Relaxed structures from a DFT study of N on O's site near the interface of Al2O3 on GaN(0001)

They can include metastable forms and reference structures, such as a clean host or a free molecule. Learned potentials proposed many of the starting structures, and made any amorphous part.

A periodic cell (Al52Ga75H4N76O78, charge -1), relaxed in r2SCAN:
285
Lattice="11.4785 0 0 -0.4415 11.47 0 -0.3313 -0.3754 23.6772" pbc="T T T"
N 10.962 4.779 0.026
N 7.865 5.497 0.046
N 0.796 10.086 0.038
N 8.743 2.454 0.106
N 2.536 4.009 0.066
N 6.546 0.169 0.237
N 0.345 1.682 0.178
N 4.759 6.268 0.195
N 6.97 8.55 0.157
N 3.908 9.361 0.204
N 1.691 7.065 0.25
N 10.052 7.828 0.294
N 9.158 10.882 0.292
Ga 5.167 1.489 0.668
Ga 2.169 2.2 0.677
Ga 10.488 3.024 0.721
Ga 7.358 3.735 0.667
Ga 4.314 4.464 0.747
Ga 2.549 10.634 0.735
Ga 8.307 0.734 0.846
Ga 1.211 5.235 0.751
Ga 9.603 5.981 0.761
Ga 6.567 6.746 0.78
Ga 3.483 7.569 0.825
Ga 0.348 8.354 0.827
Ga 5.676 9.826 0.826
Ga 10.971 11.339 0.788
Ga 8.692 9.074 0.885
N 5.191 1.442 2.669
N 2.118 2.204 2.662
N 10.51 2.976 2.695
N 7.403 3.729 2.677
N 4.31 4.492 2.719
N 1.227 5.264 2.717
N 9.624 6.011 2.732
N 6.538 6.788 2.741
N 2.544 10.626 2.708
N 10.959 11.377 2.736
N 8.294 0.692 2.778
N 3.44 7.564 2.764
N 0.36 8.333 2.767
N 8.729 9.089 2.811
N 5.654 9.856 2.767
Ga 3.435 0.941 3.334
Ga 0.358 1.704 3.341
Ga 5.645 3.217 3.326
Ga 2.547 3.98 3.343
Ga 7.854 5.498 3.348
Ga 6.513 0.188 3.364
Ga 8.739 2.488 3.355
Ga 10.949 4.748 3.369
Ga 4.768 6.273 3.355
Ga 1.673 7.038 3.382
Ga 10.065 7.796 3.377
Ga 6.962 8.57 3.405
Ga 3.872 9.36 3.367
Ga 0.8 10.115 3.396
Ga 9.186 10.885 3.391
N 6.522 0.183 5.318
N 3.426 0.939 5.301
N 0.351 1.695 5.309
N 8.748 2.471 5.319
N 5.647 3.226 5.294
N 2.54 3.985 5.311
N 10.948 4.748 5.332
N 7.856 5.518 5.307
N 4.762 6.292 5.313
N 1.666 7.041 5.337
N 10.067 7.806 5.334
N 6.971 8.589 5.349
N 3.868 9.359 5.323
N 0.787 10.107 5.345
N 9.191 10.882 5.344
Ga 5.188 1.449 5.944
Ga 7.413 3.738 5.942
Ga 4.315 4.5 5.919
Ga 6.536 6.794 5.944
Ga 3.433 7.568 5.946
Ga -0.083 -0.08 5.988
Ga 8.294 0.683 5.955
Ga 2.106 2.204 5.968
Ga 10.514 2.963 5.973
Ga 1.228 5.26 5.983
Ga 9.617 6.023 5.959
Ga 0.348 8.321 5.981
Ga 8.752 9.092 5.968
Ga 5.637 9.871 5.956
Ga 2.547 10.633 5.973
N -0.07 -0.089 7.949
N 8.296 0.671 7.91
N 5.175 1.452 7.894
N 2.097 2.204 7.934
N 10.523 2.953 7.939
N 7.419 3.741 7.894
N 4.311 4.514 7.867
N 9.612 6.023 7.912
N 6.544 6.815 7.89
N 3.426 7.577 7.899
N 0.349 8.317 7.939
N 8.77 9.093 7.921
N 5.632 9.882 7.904
N 2.534 10.634 7.925
N 1.219 5.262 7.959
Ga 6.514 0.204 8.548
Ga 8.74 2.454 8.537
Ga 5.638 3.239 8.494
Ga 2.572 3.98 8.547
Ga 4.77 6.303 8.482
Ga 6.981 8.618 8.509
Ga 3.863 9.367 8.54
Ga 3.421 0.938 8.588
Ga 0.354 1.675 8.636
Ga 10.907 4.75 8.578
Ga 7.846 5.529 8.551
Ga 1.677 7.059 8.575
Ga 10.069 7.79 8.584
Ga 0.792 10.088 8.615
Ga 9.198 10.883 8.575
N 5.635 3.265 10.417
N 4.781 6.328 10.405
N 6.992 8.67 10.441
N 6.49 0.249 10.493
N 3.396 0.937 10.545
N 8.74 2.456 10.476
N 2.598 3.98 10.513
N 7.817 5.539 10.513
N 10.071 7.759 10.539
N 3.85 9.382 10.482
N 9.22 10.893 10.523
N 0.352 1.647 10.638
N 10.875 4.749 10.553
N 1.695 7.036 10.56
N 0.801 10.029 10.583
Ga 7.392 3.726 11.047
Ga 1.222 5.223 11.01
Ga 10.472 2.935 11.146
Ga 4.379 4.563 11.066
Ga 6.513 6.873 11.065
Ga 3.489 7.59 11.087
Ga 8.775 9.116 11.092
Ga 5.634 9.924 11.055
Ga 8.28 0.673 11.173
Ga 5.156 1.528 11.156
Ga 2.128 2.225 11.242
Ga 2.538 10.624 11.218
Ga 9.534 6.026 11.276
Ga 0.339 8.247 11.257
Ga -0.511 11.283 11.305
H 8.306 0.615 12.706
O 1.083 5.053 12.841
O 6.588 7.391 12.825
O 4.828 1.944 12.916
O 7.314 3.395 12.87
O 4.761 4.79 12.906
O 3.873 7.5 12.887
O 9.075 8.978 12.922
O 5.339 9.985 12.871
O 1.819 2.486 13.086
O 10.374 3.021 13.079
O 9.033 6.145 13.13
O -0.253 10.745 13.104
O 2.554 10.86 13.105
O 0.222 7.886 13.168
Al 5.585 3.321 13.736
Al 8.141 7.684 13.665
Al 0.469 3.625 13.812
Al 5.293 8.367 13.806
Al 8.708 2.914 13.889
Al 4.002 6.06 13.929
Al 0.816 6.404 13.944
Al 4.173 10.876 13.925
Al 10.566 9.233 14.081
Al 1.117 11.198 14.329
Al 2.767 2.457 14.616
O 8.627 1.34 14.748
O -0.32 5.254 14.816
O 2.4 6.232 14.768
Al 9.316 5.747 14.919
O 6.961 8.618 14.85
O 5.489 0.483 14.998
O 4.08 3.645 14.988
O 5.079 6.856 15.048
O 4.243 9.411 14.966
O 9.644 7.633 15.11
O 0.377 0.829 15.198
O 6.625 2.99 15.215
O 8.966 4.021 15.19
O 0.695 9.68 15.248
O 9.426 10.255 15.22
O 2.982 0.788 15.25
Al 10.11 0.514 15.395
O 1.287 3.203 15.409
Al 6.99 1.177 15.579
O 7.518 5.947 15.622
Al 7.952 9.631 15.95
Al 6.491 7.315 16.125
Al 7.442 4.231 16.289
Al 4.47 0.859 16.5
Al 2.376 6.517 16.524
O 7.211 11.08 16.531
Al -0.197 5.045 16.624
Al 0.565 1.985 16.718
Al 4.324 4 16.73
Al 4.044 9.166 16.66
O 2.536 8.251 16.848
O 10.262 1.401 16.892
O 0.711 6.463 16.923
Al 0.957 9.19 16.918
O 9.7 5.82 16.977
Al 9.622 7.605 17.049
O 7.96 8.256 17.082
O 6.123 1.44 17.187
O 3.806 2.397 17.256
O 5.908 4.563 17.348
O 5.308 8.061 17.337
O 3.235 5.268 17.4
O 3.953 10.764 17.444
O -0.175 3.558 17.518
O 10.756 8.922 17.452
O 8.443 3.821 17.781
Al 7.101 0.348 18.057
Al 9.502 2.467 18.056
N 1.406 1.621 18.382
O 1.535 9.919 18.501
Al 9.067 5.327 18.734
O 8.423 1.167 18.757
Al 3.167 2.308 18.921
O 9.715 7.218 19.008
Al 5.064 7.69 19.058
Al 5.884 4.644 19.182
Al 10.248 9.294 19.151
O 5.881 10.771 19.234
Al 1.469 0.032 19.284
Al 0.443 3.147 19.306
O 8.643 10.1 19.327
O 2.183 3.798 19.391
Al 2.932 5.385 19.397
O 4.653 6.029 19.424
O 1.676 6.687 19.448
O 3.732 8.821 19.407
Al 4.076 10.659 19.362
O -0.679 11.001 19.401
O 3.464 0.615 19.645
O 10.413 2.209 19.566
O 10.667 4.907 19.586
Al 9.798 0.493 19.682
O 4.823 3.283 19.659
O 7.518 5.218 19.713
Al 1.928 8.481 19.655
Al -0.181 6.644 19.822
O 6.488 8.088 19.941
Al 7.088 9.687 19.874
O 0.113 8.512 20.092
O 1.596 -0.276 21.171
O 0.56 3.473 21.296
O 3.028 5.192 21.345
O 4.001 10.602 21.348
O 9.273 0.603 21.422
O 6.707 2.054 21.36
Al 5.228 2.941 21.499
O 2.042 8.656 21.479
Al 3.202 0.467 21.65
O 3.428 2.302 21.572
O 8.921 3.844 21.575
O 5.798 4.775 21.558
O 10.83 6.338 21.573
O 7.227 9.749 21.643
Al 10.621 4.48 21.705
Al 7.592 5.125 21.655
O 8.03 6.915 21.73
O 10.012 9.254 21.743
Al 2.243 3.648 21.831
O 4.832 7.642 21.76
Al 0.474 9.594 21.764
Al 8.329 2.124 21.887
Al 6.633 8.058 21.89
Al 4.48 5.899 22.013
Al 3.665 8.999 22.027
Al 9.645 7.511 22.143
Al 8.751 10.463 22.151
H 0.007 1.293 22.833
H 6.244 -0.233 22.892
H 1.358 6.724 22.907
N 3.106 0.512 23.648
N 5.268 2.867 23.668

A periodic cell (Al52Ga75H4N76O78, charge +1, net moment 2 μB), relaxed in HSE06:
285
Lattice="11.4785 0 0 -0.4415 11.47 0 -0.3313 -0.3754 23.6772" pbc="T T T"
N 2.545 3.991 0.048
N 8.767 2.456 0.14
N 7.889 5.497 0.058
N 0.805 10.076 0.051
N 6.552 0.175 0.241
N 0.349 1.682 0.204
N 10.975 4.776 0.15
N 4.756 6.268 0.18
N 6.973 8.558 0.157
N 3.919 9.369 0.187
N 1.698 7.057 0.261
N 10.058 7.83 0.304
N 9.168 10.891 0.279
Ga 5.177 1.48 0.688
Ga 2.165 2.195 0.712
Ga 7.382 3.741 0.699
Ga 10.496 3.002 0.804
Ga 4.319 4.473 0.756
Ga 1.25 5.237 0.807
Ga 9.597 6.005 0.827
Ga 6.571 6.753 0.781
Ga 3.492 7.579 0.829
Ga 5.68 9.83 0.836
Ga 2.556 10.623 0.751
Ga 10.975 11.331 0.809
Ga 8.314 0.727 0.866
Ga 0.354 8.348 0.852
Ga 8.696 9.086 0.891
N 5.19 1.445 2.667
N 2.119 2.204 2.674
N 10.51 2.972 2.742
N 7.401 3.73 2.684
N 4.311 4.49 2.711
N 1.24 5.261 2.745
N 6.537 6.788 2.736
N 2.547 10.625 2.709
N 10.959 11.373 2.746
N 8.294 0.692 2.787
N 9.62 6.016 2.767
N 3.444 7.566 2.761
N 0.36 8.328 2.779
N 8.728 9.093 2.811
N 5.653 9.857 2.768
Ga 3.437 0.938 3.348
Ga 5.644 3.218 3.341
Ga 6.513 0.186 3.376
Ga 0.36 1.695 3.37
Ga 8.73 2.484 3.384
Ga 2.556 3.976 3.371
Ga 10.952 4.752 3.398
Ga 7.845 5.502 3.372
Ga 4.769 6.275 3.362
Ga 1.681 7.043 3.401
Ga 10.062 7.806 3.401
Ga 6.961 8.57 3.413
Ga 3.875 9.359 3.38
Ga 0.801 10.112 3.407
Ga 9.183 10.884 3.408
N 6.514 0.183 5.321
N 3.422 0.937 5.304
N 0.346 1.692 5.322
N 8.733 2.471 5.335
N 5.639 3.226 5.296
N 2.539 3.983 5.324
N 10.941 4.751 5.346
N 7.844 5.517 5.32
N 4.757 6.29 5.314
N 1.664 7.042 5.345
N 10.059 7.809 5.346
N 3.866 9.357 5.327
N 0.783 10.105 5.346
N 6.962 8.589 5.353
N 9.18 10.882 5.351
Ga 4.314 4.501 5.93
Ga 11.387 -0.087 5.991
Ga 8.282 0.681 5.969
Ga 5.184 1.45 5.952
Ga 2.102 2.2 5.976
Ga 10.504 2.964 5.977
Ga 7.399 3.739 5.96
Ga 1.222 5.262 5.989
Ga 9.607 6.025 5.969
Ga 6.526 6.797 5.957
Ga 3.431 7.567 5.956
Ga 0.342 8.321 5.989
Ga 8.741 9.092 5.979
Ga 5.631 9.872 5.966
Ga 2.542 10.628 5.974
N -0.086 -0.1 7.941
N 8.277 0.671 7.922
N 5.165 1.456 7.897
N 2.086 2.2 7.936
N 10.501 2.955 7.935
N 7.394 3.743 7.911
N 4.306 4.515 7.873
N 9.594 6.023 7.917
N 6.529 6.817 7.902
N 3.42 7.575 7.906
N 0.337 8.313 7.94
N 8.753 9.091 7.927
N 5.622 9.889 7.914
N 2.524 10.627 7.919
N 1.205 5.264 7.957
Ga 8.72 2.456 8.536
Ga 5.616 3.236 8.515
Ga 2.56 3.985 8.528
Ga 4.758 6.301 8.496
Ga 6.966 8.62 8.517
Ga 3.854 9.366 8.54
Ga 6.495 0.211 8.566
Ga 3.415 0.927 8.57
Ga 0.327 1.667 8.606
Ga 10.891 4.75 8.569
Ga 7.831 5.531 8.558
Ga 1.667 7.06 8.572
Ga 10.056 7.79 8.582
Ga 0.781 10.084 8.607
Ga 9.182 10.88 8.573
N 4.766 6.321 10.424
N 6.452 0.27 10.523
N 3.382 0.92 10.526
N 8.71 2.463 10.473
N 5.597 3.257 10.452
N 2.581 3.987 10.485
N 10.856 4.748 10.543
N 7.796 5.537 10.523
N 10.055 7.757 10.537
N 6.972 8.676 10.451
N 3.839 9.383 10.483
N 9.2 10.889 10.518
N 0.308 1.633 10.595
N 1.686 7.036 10.557
N 0.792 10.021 10.571
Ga 7.365 3.724 11.046
Ga 1.203 5.225 10.98
Ga 2.09 2.21 11.114
Ga 10.446 2.932 11.117
Ga 4.346 4.565 11.083
Ga 6.499 6.879 11.067
Ga 3.476 7.596 11.081
Ga 8.76 9.115 11.084
Ga 5.615 9.934 11.059
Ga 8.262 0.677 11.164
Ga 5.095 1.538 11.19
Ga 0.324 8.242 11.249
Ga 2.521 10.613 11.21
Ga 9.519 6.026 11.264
Ga -0.527 11.267 11.282
H 8.313 0.62 12.699
O 1.073 5.03 12.815
O 6.576 7.389 12.836
O 1.83 2.413 12.94
O 7.264 3.366 12.871
O 3.882 7.541 12.885
O 9.065 8.974 12.915
O 5.329 10.012 12.879
O 4.636 2.02 12.989
O 4.715 4.78 12.953
O 10.373 3.018 13.062
O 9.021 6.147 13.134
O -0.244 10.672 13.072
O 2.551 10.846 13.108
O 0.217 7.85 13.156
Al 0.549 3.534 13.67
Al 8.136 7.688 13.653
Al 5.582 3.339 13.779
Al 5.306 8.398 13.798
Al 8.691 2.931 13.878
Al 4.026 6.113 13.908
Al 0.831 6.375 13.922
Al 4.155 10.87 13.953
Al 10.56 9.205 14.057
Al 2.97 2.339 14.326
Al 1.101 11.12 14.309
O 8.592 1.337 14.696
O 2.429 6.189 14.742
O 6.961 8.635 14.846
O -0.298 5.324 14.864
Al 9.347 5.759 14.902
O 5.476 0.507 15.007
O 0.351 0.837 15.036
O 4.281 9.426 14.985
O 4.144 3.507 15.073
O 5.075 6.877 15.069
O 9.604 7.654 15.099
O 2.997 0.764 15.245
O 6.666 2.993 15.225
O 1.417 3.18 15.194
O 8.955 4.053 15.168
O 9.425 10.281 15.204
Al 10.096 0.542 15.285
O 0.678 9.611 15.255
Al 6.981 1.191 15.571
O 7.526 5.966 15.716
Al 7.946 9.673 15.918
Al 6.494 7.348 16.124
Al 7.451 4.24 16.29
Al 0.559 2.131 16.359
Al 4.442 0.862 16.525
Al 2.475 6.511 16.476
O 7.227 11.125 16.532
Al -0.118 5.208 16.647
O 10.29 1.636 16.672
Al 4.099 9.174 16.669
Al 4.284 3.892 16.79
O 0.768 6.702 16.841
O 2.656 8.214 16.824
Al 0.946 8.903 16.869
O 9.749 5.882 16.994
Al 9.57 7.657 16.993
O 7.944 8.331 17.087
O 6.115 1.456 17.203
O 0.191 3.669 17.449
O 5.889 4.478 17.385
O 3.178 5.197 17.428
O 5.342 8.065 17.367
O 3.746 2.325 17.483
O 10.726 8.906 17.455
O 3.974 10.758 17.474
N 1.332 1.1 17.803
O 8.518 3.853 17.775
Al 9.529 2.458 17.991
Al 7.13 0.381 18.059
O 1.55 9.736 18.48
O 8.524 1.172 18.719
Al 9.069 5.399 18.699
O 9.678 7.25 19.063
Al 5.085 7.674 19.076
Al 10.25 9.256 19.148
Al 5.95 4.669 19.188
Al 1.563 -0.185 19.267
Al 3.557 2.356 19.277
O 5.904 10.815 19.251
O -0.616 10.987 19.338
O 10.666 2.173 19.365
Al 0.332 3.533 19.352
O 2.192 3.588 19.395
O 10.72 4.982 19.403
Al 2.931 5.311 19.365
O 4.664 5.995 19.404
O 3.753 8.791 19.448
O 8.687 10.14 19.384
Al 4.087 10.626 19.355
O 1.654 6.6 19.463
O 3.322 0.566 19.56
Al 9.883 0.488 19.667
O 7.564 5.228 19.721
Al 1.95 8.393 19.676
O 4.996 3.272 19.769
Al -0.216 6.667 19.851
Al 7.11 9.708 19.878
O 6.502 8.114 19.951
O 0.119 8.477 20.12
O 1.157 11.127 21.16
O 0.536 3.651 21.282
O 3.084 5.116 21.282
O 3.968 10.619 21.308
O 9.371 0.649 21.403
O 6.786 2.057 21.401
O 3.426 2.258 21.435
O 2.052 8.605 21.489
O 8.99 3.853 21.59
O 5.847 4.799 21.59
O 10.769 6.295 21.574
O 7.246 9.777 21.645
Al 3.16 0.423 21.716
Al 5.351 2.971 21.653
Al 7.634 5.146 21.687
O 8.025 6.931 21.742
O 4.842 7.637 21.747
Al 2.243 3.637 21.834
O 10.03 9.253 21.75
Al 0.481 9.542 21.796
Al 8.394 2.132 21.943
Al 6.641 8.081 21.902
Al 10.621 4.512 21.963
Al 4.495 5.896 22.003
Al 3.674 8.993 22.011
Al 8.78 10.486 22.138
Al 9.63 7.522 22.161
H 6.267 -0.228 22.9
H -0.018 1.288 22.863
H 1.364 6.717 22.921
N 3.105 0.519 23.652
N 5.274 2.867 23.659

A periodic cell (Al52Ga75H4N76O78, net moment 1 μB), relaxed in HSE06:
285
Lattice="11.4785 0 0 -0.4415 11.47 0 -0.3313 -0.3754 23.6772" pbc="T T T"
N 2.56 3.995 0.038
N 0.81 10.081 0.042
N 8.773 2.451 0.134
N 10.989 4.769 0.063
N 7.894 5.494 0.056
N 6.562 0.17 0.239
N 0.361 1.678 0.191
N 4.77 6.269 0.193
N 6.982 8.549 0.157
N 3.923 9.366 0.189
N 1.709 7.061 0.252
N 10.071 7.824 0.294
N 9.173 10.879 0.283
Ga 5.186 1.48 0.679
Ga 2.177 2.199 0.69
Ga 7.39 3.736 0.686
Ga 2.562 10.629 0.737
Ga 10.512 3.014 0.76
Ga 4.326 4.471 0.75
Ga 1.246 5.232 0.763
Ga 9.624 5.984 0.782
Ga 6.584 6.745 0.78
Ga 3.498 7.575 0.827
Ga 0.364 8.349 0.836
Ga 5.689 9.825 0.827
Ga 10.982 11.333 0.796
Ga 8.325 0.725 0.857
Ga 8.707 9.072 0.884
N 5.202 1.443 2.664
N 2.13 2.204 2.663
N 10.524 2.974 2.716
N 7.413 3.728 2.68
N 4.322 4.49 2.711
N 1.247 5.261 2.719
N 9.638 6.01 2.741
N 6.55 6.786 2.738
N 2.556 10.626 2.703
N 10.97 11.374 2.738
N 8.306 0.69 2.783
N 3.453 7.565 2.761
N 0.372 8.33 2.769
N 8.74 9.088 2.807
N 5.664 9.855 2.763
Ga 3.447 0.939 3.338
Ga 5.655 3.217 3.332
Ga 6.524 0.185 3.367
Ga 0.371 1.698 3.352
Ga 8.748 2.485 3.366
Ga 2.562 3.978 3.353
Ga 10.965 4.749 3.379
Ga 7.865 5.499 3.355
Ga 4.779 6.274 3.356
Ga 1.688 7.038 3.387
Ga 10.076 7.798 3.384
Ga 6.973 8.568 3.405
Ga 3.883 9.36 3.371
Ga 0.812 10.112 3.398
Ga 9.197 10.88 3.397
N 6.527 0.183 5.316
N 3.433 0.938 5.298
N 0.359 1.693 5.312
N 8.751 2.471 5.323
N 5.652 3.226 5.292
N 2.549 3.984 5.313
N 10.956 4.75 5.335
N 7.861 5.518 5.309
N 4.769 6.291 5.31
N 1.675 7.041 5.337
N 10.074 7.807 5.336
N 6.976 8.588 5.348
N 3.875 9.358 5.322
N 0.795 10.106 5.342
N 9.196 10.88 5.345
Ga 5.194 1.449 5.945
Ga 7.416 3.739 5.945
Ga 4.322 4.501 5.922
Ga 6.54 6.795 5.947
Ga 3.442 7.568 5.949
Ga -0.077 -0.084 5.988
Ga 8.299 0.682 5.956
Ga 2.113 2.203 5.969
Ga 10.52 2.963 5.972
Ga 1.235 5.261 5.984
Ga 9.622 6.024 5.961
Ga 0.355 8.321 5.982
Ga 8.756 9.091 5.97
Ga 5.643 9.87 5.956
Ga 2.553 10.631 5.971
N -0.069 -0.093 7.944
N 8.297 0.672 7.909
N 5.176 1.455 7.892
N 2.098 2.204 7.932
N 10.521 2.955 7.933
N 7.414 3.744 7.895
N 4.313 4.516 7.866
N 9.611 6.024 7.911
N 6.543 6.815 7.893
N 3.43 7.577 7.901
N 0.351 8.317 7.938
N 8.769 9.092 7.92
N 5.634 9.884 7.903
N 2.535 10.632 7.92
N 1.22 5.264 7.956
Ga 6.514 0.207 8.545
Ga 8.737 2.457 8.53
Ga 5.634 3.24 8.498
Ga 2.572 3.983 8.539
Ga 4.771 6.301 8.488
Ga 6.981 8.619 8.508
Ga 3.865 9.37 8.537
Ga 3.423 0.934 8.578
Ga 0.349 1.673 8.622
Ga 10.906 4.751 8.571
Ga 7.846 5.531 8.55
Ga 1.679 7.06 8.57
Ga 10.07 7.791 8.58
Ga 0.794 10.088 8.612
Ga 9.198 10.883 8.57
N 5.62 3.266 10.425
N 4.78 6.321 10.416
N 6.988 8.674 10.44
N 6.483 0.256 10.492
N 3.392 0.933 10.534
N 8.73 2.465 10.466
N 2.592 3.985 10.5
N 10.87 4.75 10.545
N 7.812 5.539 10.512
N 10.069 7.76 10.535
N 3.848 9.388 10.48
N 9.218 10.892 10.517
N 0.336 1.644 10.619
N 1.694 7.038 10.556
N 0.802 10.028 10.58
Ga 7.381 3.727 11.043
Ga 1.216 5.226 10.996
Ga 5.631 9.931 11.048
Ga 10.461 2.936 11.132
Ga 4.366 4.561 11.078
Ga 6.513 6.879 11.06
Ga 3.488 7.596 11.074
Ga 8.774 9.117 11.084
Ga 8.278 0.68 11.155
Ga 5.143 1.529 11.154
Ga 2.114 2.222 11.191
Ga 2.534 10.627 11.22
Ga 9.53 6.028 11.266
Ga 0.336 8.247 11.252
Ga -0.513 11.279 11.294
H 8.321 0.64 12.692
O 1.067 5.054 12.827
O 6.587 7.396 12.825
O 4.786 1.935 12.924
O 7.28 3.39 12.865
O 4.703 4.761 12.95
O 3.885 7.528 12.875
O 9.073 8.981 12.916
O 5.34 10.005 12.868
O 1.814 2.471 13.025
O 10.358 3.024 13.069
O 9.026 6.152 13.128
O -0.25 10.721 13.094
O 2.549 10.867 13.118
O 0.219 7.877 13.163
Al 8.144 7.691 13.657
Al 5.565 3.297 13.752
Al 0.476 3.61 13.758
Al 5.306 8.388 13.795
Al 8.678 2.918 13.88
Al 4.013 6.102 13.909
Al 0.817 6.399 13.936
Al 4.169 10.879 13.924
Al 10.56 9.228 14.07
Al 1.095 11.165 14.338
Al 2.784 2.403 14.525
O 8.583 1.331 14.717
O 2.417 6.211 14.746
O -0.317 5.273 14.822
O 6.961 8.626 14.843
Al 9.315 5.75 14.908
O 5.441 0.5 15.019
O 5.075 6.877 15.049
O 4.265 9.422 14.963
O 0.342 0.827 15.15
O 4.096 3.507 15.059
O 9.614 7.64 15.106
O 6.636 2.983 15.212
O 8.941 4.037 15.171
O 9.416 10.271 15.215
Al 10.079 0.534 15.346
O 2.941 0.786 15.29
O 1.314 3.181 15.314
O 0.674 9.648 15.255
Al 6.956 1.18 15.571
O 7.508 5.953 15.669
Al 7.945 9.647 15.932
Al 6.489 7.335 16.117
Al 7.428 4.234 16.277
Al 4.417 0.864 16.529
Al 2.415 6.526 16.491
O 7.187 11.09 16.516
Al 0.524 2.061 16.57
Al -0.164 5.15 16.621
Al 4.071 9.168 16.65
O 10.229 1.543 16.782
Al 4.271 3.923 16.78
O 0.723 6.613 16.835
O 2.59 8.243 16.832
Al 0.943 9.064 16.9
O 9.714 5.842 16.975
Al 9.59 7.624 17.031
O 7.946 8.291 17.083
O 6.09 1.445 17.196
O 5.318 8.059 17.347
O 5.876 4.501 17.362
O 3.188 5.237 17.407
O 3.735 2.35 17.451
O 0.018 3.653 17.462
O 10.73 8.917 17.459
O 3.955 10.752 17.457
O 8.452 3.837 17.772
Al 7.072 0.334 18.042
Al 9.431 2.436 18.039
N 1.202 1.513 18.293
O 1.534 9.845 18.493
O 8.426 1.124 18.738
Al 9.097 5.337 18.72
O 9.707 7.203 19.021
Al 5.072 7.676 19.062
Al 3.529 2.377 19.241
Al 5.951 4.662 19.174
Al 10.256 9.279 19.156
O 5.873 10.765 19.238
Al 1.508 -0.044 19.276
Al 0.428 3.242 19.258
Al 4.06 10.623 19.347
O 2.265 3.689 19.416
Al 2.931 5.36 19.374
O 4.669 5.997 19.402
O 1.666 6.646 19.437
O 3.733 8.79 19.425
O 8.662 10.102 19.365
O -0.658 10.994 19.386
O 10.448 2.201 19.474
O 10.725 4.903 19.501
O 3.383 0.587 19.581
Al 9.816 0.479 19.676
O 5.009 3.261 19.747
O 7.563 5.216 19.724
Al 1.927 8.441 19.66
Al -0.192 6.628 19.825
O 6.491 8.091 19.946
Al 7.092 9.688 19.877
O 0.113 8.481 20.101
O 1.6 -0.305 21.167
O 0.57 3.507 21.267
O 3.065 5.168 21.316
O 3.974 10.605 21.313
O 9.323 0.613 21.419
O 6.767 2.034 21.417
O 3.459 2.278 21.453
O 2.044 8.631 21.479
Al 5.337 2.962 21.631
O 8.965 3.84 21.585
O 5.84 4.794 21.597
O 10.81 6.301 21.564
O 7.236 9.755 21.643
Al 3.182 0.436 21.686
Al 7.633 5.133 21.677
O 8.039 6.921 21.737
O 10.03 9.246 21.747
Al 2.257 3.642 21.806
Al 10.646 4.47 21.797
O 4.841 7.638 21.753
Al 0.48 9.571 21.777
Al 8.384 2.121 21.929
Al 6.644 8.061 21.897
Al 4.498 5.898 22.015
Al 3.669 8.991 22.011
Al 9.654 7.505 22.146
Al 8.768 10.461 22.142
H 0.009 1.289 22.849
H 6.274 -0.229 22.898
H 1.376 6.725 22.912
N 3.119 0.52 23.642
N 5.284 2.867 23.666
